crystal & symmetry & method & atomic volume [A^3/atom] \\
\hline
Mg4 Mo3 O13 & P-43m, no. 215 & DFT-PBE & 30.5 \\
Cr1 F3 In1 & I4/mcm, no. 140 & r2SCAN+U & 15.3 \\
Sr2Yb7As6 & R-3 & DFT-PBE & 27.5 \\
H5 P3 Si2 & R3, no. 146 & DFT-r2SCAN & 19.6 \\
C7 I2 Y1 & C2/m, no. 12 & DFT-r2SCAN & 17.8 \\
F1 Hf2 In1 O5 & Imm2, no. 44 & DFT-HSE06 & 11.2 \\
Fe1 N2 Ti1 & P63/mmc, no. 194 & DFT-r2SCAN & 9.5 \\
Gd1 Mg2 Pd1 & Cmcm, no. 63 & DFT-PBE & 22.6 \\